We ran r2SCAN+D3(BJ) on the (110) facet of monoclinic RhAuGa$_{3}$ (C2/m) (13.1 Å film) and found that its work function is 4.59 eV.
We ran DFT (r2SCAN) on the (100) surface of Ti2CuH2 (I4/mmm) (6.2 Å film) and found that its work function is 3.97 eV.
When the (101) surface of CaCo2Sn2 (I4/mmm) (11.7 Å film) is calculated with WC, the work function is 3.96 eV.
We ran HSEsol on the (110) surface of CoNiCu3Al5 (P4mm) (6.2 Å film) (remark: doubtful) and found that its work function is 4.78 eV.
When the (010) facet of orthorhombic VCoGe (Pnma) (7.3 Å film) is calculated with r2SCAN+rVV10, the work function is 4.83 eV.
When the (110) surface of Ti2CrZn (P4/mmm) (8.7 Å film) is calculated with DFT (r2SCAN), the work function is 4.50 eV.
When the (100) facet of tetragonal BaCaPt (P4/nmm) (11.8 Å film) is calculated with DFT (r2SCAN), the work function is 2.62 eV.
We ran hybrid DFT (HSE06) on the (110) facet of tetragonal CaBi (P4/mmm) (13.1 Å film) and found that its work function is 3.69 eV.
When the (110) facet of orthorhombic Zr$_{3}$AuC (Cmcm) (9.7 Å film) is calculated with hybrid DFT (HSE06), the work function is 3.10 eV.
When the (100) facet of tetragonal VIr$_{8}$ (I4/mmm) (8.1 Å film) is calculated with DFT (PBEsol), the work function is 4.94 eV.
We ran DFT (PBEsol) on the (100) facet of tetragonal BaPd$_{2}$Sn$_{2}$ (P4/nmm) (4.7 Å film) and found that its work function is 3.60 eV.
When the (100) surface of SrCa2Zn2 (I4/mmm) (4.9 Å film) is calculated with TM, the work function is 2.36 eV.
When the (100) facet of tetragonal Y$_{2}$Sc$_{2}$CSb$_{2}$ (I4/mmm) (11.1 Å film) is calculated with hybrid DFT (HSE06), the work function is 3.24 eV.
When the (11$\bar{2}$0) facet of rhombohedral Zr$_{2}$Ni$_{3}$Sn$_{2}$ (R3m) (4.3 Å film) is calculated with DFT (r2SCAN), the work function is 4.08 eV.
When the (10$\bar{1}$0) facet of hexagonal MgScNi (P$\bar{6}$2m) (6.1 Å film) is calculated with hybrid DFT (HSE06), the work function is 3.28 eV.
When the (001) facet of monoclinic MnAu$_{2}$Ag$_{6}$ (C2/m) (12.1 Å film) is calculated with hybrid DFT (HSE06), the work function is 4.19 eV.
When a thin film exposing the (100) face of NbNiAs (about 9 Å thick) is calculated with DFT (r2SCAN), the work function is 4.92 eV.
We ran r2SCAN+SOC on the (101) facet of tetragonal Pt$_{3}$Ga (I4/mcm) (9.0 Å film) and found that its work function is 5.17 eV.
We ran r2SCAN+SOC on the (100) facet of monoclinic Tc$_{2}$P$_{3}$ (C2/m) (5.1 Å film) and found that its work function is 4.99 eV.
When the (11-20) surface of Ni2AuSn4 (R-3m) (6.3 Å film) is calculated with BEEF-vdW, the work function is 4.53 eV.
We ran DFT-LDA on a thin film exposing the (001) face of MoNi$_{2}$ (about 11 Å thick, with Pt for the outermost Ni) and found that its work function is 4.98 eV.
When a thin film exposing the (001) face of NbGe (about 10 Å thick, with Ti for the outermost Nb) is calculated with hybrid DFT (HSE06), the work function is 3.99 eV.
When the (11$\bar{2}$0) facet of hexagonal Hf$_{4}$ZnInC$_{2}$ (P$\bar{6}$m2) (8.2 Å film) is calculated with hybrid DFT (HSE06), the work function is 3.22 eV.
When a thin film exposing the (010) face of Ca$_{2}$PtP (about 9 Å thick (on the ordered crystal's own axes), with Ba for the outermost Ca) is calculated with hybrid DFT (HSE06), the work function is 2.45 eV.